First-principles data

crystal & symmetry & system & theory & remark & result \\
\hline
BiMgSbO6 & P42nm & (110) surface & band alignment in G0W0 (on r2SCAN's bands) & - & G₀W₀ ionization energy (IE) of the lowest-energy facet 9.22 eV; EA (G0W0) 7.04 eV \\
Sr$_2$TeBr$_2$(0001) & P$\bar{3}$m1 & - & band alignment in G0W0 (on r2SCAN's bands) & - & G₀W₀ ionization energy (IE) of the lowest-energy facet 7.31 eV; E$_{vac}$ − E$_{CBM}$ (G0W0, most stable face) 2.46 eV \\
SrNa$_2$O$_2$(0001) & P$\bar{3}$m1 & - & band alignment in G0W0 (on r2SCAN's bands) & - & G₀W₀ ionization energy (IE) of the lowest-energy facet 4.21 eV; EA (G0W0) -1.03 eV \\
Rb4NaY2TaO8 & Cmce & (001) surface & band alignment in G0W0 (on r2SCAN's bands) & - & G₀W₀ ionization energy (IE) of the lowest-energy facet 2.64 eV; EA (G0W0) -2.78 eV \\
YTl$_2$Cs$_6$Te$_4$F$_{23}$(100) & C2/m & - & band alignment in G0W0 (on r2SCAN's bands) & - & G₀W₀ ionization energy (IE) of the lowest-energy facet 7.13 eV; EA (G0W0) 1.74 eV \\
BaSiN$_2$(010) & Cmce & - & band alignment in G0W0 (on r2SCAN's bands) & - & G₀W₀ ionization energy (IE) of the lowest-energy facet 2.72 eV; EA (G0W0) -1.91 eV \\
BaGeB$_2$O$_6$(10$\bar{1}$4) & R$\bar{3}$ & - & band alignment in G0W0 (on r2SCAN's bands) & - & G₀W₀ ionization energy (IE) of the lowest-energy facet 8.68 eV; E$_{vac}$ − E$_{CBM}$ (G0W0, most stable face) 1.27 eV \\
NaB$_3$O$_5$ (sodium triborate) & Pna2$_1$ & (110)-oriented surface & band alignment in G0W0 (on r2SCAN's bands) & about 0.5 eV less on a face of like energy; a learned potential puts a cut that couldn't be used 0.20 J/m² lower & G₀W₀ ionization energy (IE) of the lowest-energy facet 9.77 eV; EA (G0W0) 0.01 eV \\